Computed values

| formula | symmetry | system | method | remark | result |
|---|---|---|---|---|---|
| amorphous 5:1:3 indium-gallium-zinc oxide | - | In atom (bonded to 6 O at 2.15 to 2.26 Å), defect-free, quenched sample 1 | r²SCAN with semicore states | such values missed their lab check, which had only other elements; a learned potential made the glass | nuclear quadrupole interaction constant C_Q(¹¹⁵In) -123 MHz |
| cubic Cu | Fm-3m, cubic | Pt substituting for Cu at an intrinsic stacking fault (ISF) on (111) | DFT (r2SCAN) | not checked against measurements | E_seg at the site nearest the fault plane, negative for binding 0.006 eV; E_seg at the most stable site near the fault, negative for binding -0.007 eV |
| polar orthorhombic (Pca21) Hf0.5Zr0.5O2 with Y on 6.25% of the cation sites and compensating vacancies on 1.56% of the O sites | - | clamped to the polar phase's (111) plane at +2% biaxial strain, in its own lowest orientation, one quasi-random Hf15Zr15Y2O63 cell | HSE06 on r²SCAN+rVV10 geometries | not checked against measurements | theoretical Eg (counting any defect levels) 4.95 eV |
| tetragonal LuNi2B2C | I4/mmm, tetragonal | r2SCAN structure | DFT (r2SCAN) | - | ρ₀λ product along a (constant mean free path approximation) 9.65 ×10⁻¹⁶ Ω m²; ρ₀λ product along c (constant mean free path approximation) 9.77 ×10⁻¹⁶ Ω m²; resistivity-mean free path product ρλ in the constant-λ approximation (from the orientationally averaged conductivity) 9.69 ×10⁻¹⁶ Ω m² |
| TiO2 glass | - | reaction Ti-O + NH3 → Ti-NH2 + H-O of one molecule with one Ti-O bond, at one 1.82 Å bond picked as typical, with the attacked Ti bonded to 5 O, and the leaving O to 2 Ti at an angle of 146° to the bond | transition-state theory on r²SCAN+rVV10 | not checked against measurements; a learned potential made the glass; other bonds change too; the search is unsure in glasses with a metal; the attacked bond doesn't fully break; no tunnelling or back reaction | log₁₀ of the elementary-step rate constant in s⁻¹ once the molecule has reached the bond, at 400 °C 5.6; log10 per-bond rate (s⁻¹, equilibrated with 1 bar of gas, 400 °C) -11.9; log₁₀ of the elementary-step rate constant in s⁻¹ once the molecule has reached the bond, at 900 °C 8.7; log10 per-bond rate (s⁻¹, equilibrated with 1 bar of gas, 900 °C) -4.9 |
| MnP-type NiSi with Ti substituted on Ni sites at the (110) twin boundary | - | substituting for Ni 2.7 Å from the boundary plane, one solute atom per 0.68 nm² | DFT (r2SCAN) | not checked against measurements | segregation energy relative to a substitutional site in bulk NiSi (negative = favorable segregation) -0.38 eV |
| amorphous SiO2 with 4.1 OH per nm² | - | band of the symmetric C-H stretch of CH3 bonded to N (4 modes per cell) at the reacting site before the step O-H* + O-Hf(C5H5)(NMe2)2* → (O)2Hf(C5H5)(NMe2)* + HNMe2 (earlier: HfCp(NMe2)3 binds at O-H and loses NMe2 as HNMe2), 1.5 nm² cell | r²SCAN+rVV10 | such values missed their lab check in r2SCAN+rVV10; one small patch, and a learned potential made the glass | min. harmonic freq. in the band 2940 cm-1; harmonic vibrational frequency of the band's highest mode 2962 cm-1; band position in the harmonic approximation with the electric vector perpendicular to the surface 2943 cm-1; harmonic wavenumber for an electric field parallel to the surface 2954 cm-1 |
| clean (100) surface of TiN | - | surface Ti atom (bonded to 5 N, and to O of the adsorbate; 0.1 Å above the adsorbate-free surface's top heavy atom) beside intact adsorbed NO, coverage 0.86 per nm² | RPBE ΔSCF on r²SCAN+rVV10 geometries | its lab check passed, but had no case like this | ΔEB(Ti 2p3/2) relative to the substrate line 0.45 eV |
| clean (110) facet of W | - | HfCl4 adsorbed on a full inhibitor layer of trimethoxy(propyl)silane (bound by Si(nPr)(OMe)3 → SiC5H13O2* + CH2O* + ½ H2; 2.0 per nm²), 1.48 nm² cell | r²SCAN+rVV10 | - | minimum interatomic distance between Hf of the adsorbed molecule and O of the inhibitor layer 2.17 Å; elevation of the precursor's Hf above the highest non-hydrogen atom of the undisturbed layer -2.0 Å; sum of the Bader net atomic charges over the adsorbed molecule -0.15 e |
| IrAl (CsCl prototype), Σ5 (310)[001] symmetric tilt GB, W on Al site | - | one solute atom per 0.85 nm² | DFT (r2SCAN) | not checked against measurements | Δ(2γ_int) per solute atom in the Rice-Wang model, solute at its most stable site on either fracture surface (negative = embrittling) 0.18 eV; ΔW_sep per unit area with the solute on its preferred fracture surface, at the most stable site 0.03 J/m2; solute segregation energy to the free surface of IrAl, substitutional bulk reference, most favourable site on either fracture surface (negative favours segregation) -2.26 eV |
| wurtzite-type Al0.75Sc0.25N with indium substituted on 8.33% of the cation sites | - | stress-free, one quasi-random Al32Sc12In4N48 cell, lowest unconstrained path found for polarization reversal in 48 formula units | HSE06 on r²SCAN+rVV10 geometries | - | theoretical Eg (at the transition state) 3.95 eV |
| clean Ge(100)-p(2×2) with buckled dimers | - | Cl atom (bonded to Ge of the surface) of reacted SiH2Cl2 (split into ClH2Si (on Ge) and Cl (on Ge)), coverage 0.78 per nm² | r²SCAN ΔSCF on r²SCAN+rVV10 geometries | its lab check passed, but had no case like this; other products may be lower | binding energy Eb of the chlorine 2p3/2 level with respect to the vacuum level of the surface without adsorbates (calibrated to one measured line) 203.12 eV |
| BO⁻ + H dissociation channel of electron attachment to an isolated B(O)H molecule | - | - | CCSD(T)//ωB97X-D3(BJ) | not checked against measurements | thermodynamic energy threshold E_thr at 0 K 2.21 eV |
| clean (0001) facet of Co | - | reaction CoCp2 → C10H9Co* + H* (by C-H scission; CoCp2 = bis(cyclopentadienyl)cobalt) at a full inhibitor layer of bis(dimethylamino)dimethylsilane (bound by SiMe2(NMe2)2 → SiC6H17N2* + ½ H2; 0.7 per nm²), 1.47 nm² cell | r²SCAN+rVV10 | not checked against measurements | reaction energy to the adsorbed products, relative to the separated reactants -1.69 eV |
| clean (110) surface of RuAl | - | surface Ru atom (bonded to 6 Al and 4 Ru, and to C of the adsorbate; 0.1 Å above the adsorbate-free surface's top heavy atom; one of 2 alike) beside intact adsorbed CH3, coverage 1.00 per nm² | PBEsol ΔSCF on r²SCAN+rVV10 geometries | its lab check passed, but had no case like this; its calibration, in a metal, may not carry over | BE(Ru 3d5/2) relative to the Fermi edge with single-line experimental calibration 278.78 eV |
| HCN on Si-terminated Mo5Si3(110) | - | - | detailed balance with unit sticking on RPBE//rev-vdW-DF2 | the same calculation in rev-vdW-DF2 missed its lab check on binding energies | lg(k_des/s⁻¹) at T = 200 °C 8.2; lg(k_des/s⁻¹) at T = 300 °C 9.7; lg(k_des/s⁻¹) at T = 400 °C 10.7 |
| the gas-phase reaction Hf(nPr)(OMe)3 → Hf(OMe)3 + nPr | - | - | a collision-limit estimate on PBE0-D3(BJ) | not checked against measurements | log10 of an upper bound on the high-pressure rate constant in s⁻¹ at 200 °C -10.5; log10 of an upper bound on the high-pressure rate constant in s⁻¹ at 300 °C -4.9; log10 of an upper bound on the high-pressure rate constant in s⁻¹ at 400 °C -0.9 |
| clean (001)-oriented monoclinic WO3 surface | - | surface W atom (bonded to 5 O; 2.4 Å below the surface's top heavy atom; one of 4 alike) | r²SCAN ΔSCF on r²SCAN+rVV10 geometries | its lab check passed, but had no case like this; its calibration, in a metal, may not carry over; functionals disagree widely; less sure for a transition metal in a compound | W 4f7/2 core ionization energy (vacuum-level reference, calibrated using one measured peak) 41.93 eV |
| Ga2O3 in the amorphous phase | - | Ga atom (bonded to 4 O; 3.38 Å from the defect) at an O vacancy holding one H (charge +1; as H on metal; the missing O was bonded to 3 Ga; nearest metals Ga at 1.7 Å, Ga at 1.9 Å, Ga at 2.5 Å, Ga at 3.1 Å and Ga at 3.5 Å) | HSE06 on r²SCAN geometries | such values missed their lab check; a learned potential made the glass; the sign means little, as η is near 1 | quadrupole interaction constant C_Q of the ⁷¹Ga nucleus -12.0 MHz |
| gas-phase ion-pair formation e⁻ + GeF(dmamp) → Ge(dmamp)⁺ + F⁻ + e⁻ | - | dmamp: 1-dimethylamino-2-methyl-2-propoxo | B2GP-PLYP-D3(BJ)//ωB97X-D3(BJ) | not checked against measurements | thermodynamic energy threshold E_thr at 0 K 7.45 eV |
| amorphous Al2O3 with 7.2 OH per nm² | - | benzoic acid adsorbed, 1.11 nm² cell | rev-vdW-DF2//r²SCAN+rVV10 | not checked against measurements; includes a surface proton's move; one patch of a glass that a learned potential made; the slab has a lower form | non-dissociative adsorption energy (negative if bound) -1.47 eV |
| zinc-blende GeSi | F-43m | Cr on Si's site, ordered model, neutral, 2 unpaired electrons, 1e20 defects/cm³ | r²SCAN + T-matrix and Boltzmann transport | this method missed its lab check; leaves out scattering by the defect's spin or reorientation; the real, disordered material conducts heat much less well | average inverse relaxation time for phonon-defect scattering at 0.5 THz (force-constant change ΔK only) 0.024 ns⁻¹; average inverse relaxation time for phonon-defect scattering at 1 THz (force-constant change ΔK only) 0.42 ns⁻¹; average inverse relaxation time for phonon-defect scattering at 1.5 THz (force-constant change ΔK only) 2.7 ns⁻¹; average inverse relaxation time for phonon-defect scattering at 2 THz (force-constant change ΔK only) 16 ns⁻¹; average inverse relaxation time for phonon-defect scattering at 3 THz (force-constant change ΔK only) 100 ns⁻¹; average inverse relaxation time for phonon-defect scattering at 4 THz (force-constant change ΔK only) 67 ns⁻¹ |
| V_In in free-standing monolayer InSe | - | - | hybrid DFT (HSE06) | not checked against measurements | formation energy in the neutral charge state (μ_In from bulk In) 3.07 eV; neutral defect formation energy (In-rich) 3.07 eV; neutral defect formation energy (Se-rich) 1.78 eV |
| monolayer SnSe in the SnS structure | - | at +2% strain along the zigzag axis with the other axis held, in a form with the polar displacement turned along the zigzag axis, on the polar form's lattice | r²SCAN+rVV10 | not checked against measurements | energy relative to the polar phase 61.11 meV per 4-atom cell |